With r²SCAN+U+rVV10, we obtain for MnH2P3O10·2H2O [P2/c] a n(O 2p) per atom summed over filled states of 5.0 and a centre of gravity of the occupied O 2p states with respect to the top of the valence band of -3.98 eV.
With r2SCAN, we obtain for Ca₃Rh₂H [C2/c, monoclinic] a shortest Rh–H distance of 1.80 Å and a shortest Ca–H distance of 2.49 Å.
With r²SCAN+rVV10, we obtain for Na₂PuSnCl₈ [P2/m, monoclinic] a me* (DOS) of 7.2 mₑ, a CB effective density of states at 300 K of 4.8e+20 per cm³, an energy offset of the next same-spin conduction band of 0.03 eV, a hole effective mass mp* of 1.5 mₑ, a valence band DOS mass of 5.4 mₑ and a valence band effective density of states Nv at 300 K of 3.2e+20 per cm³.
With r²SCAN+rVV10, we obtain for BaAsSe₃ [P2₁/c, monoclinic] a n(Ba 5p) per atom summed over filled states of 6.0, a centre of gravity of the occupied Ba 5p states with respect to the top of the valence band of -12.16 eV, a n(As 4s) per atom summed over filled states of 1.5, a centre of gravity of the occupied As 4s states with respect to the top of the valence band of -11.96 eV, a n(As 4p) per atom summed over filled states of 3.0 and a n(Se 4p) per atom summed over filled states of 4.7.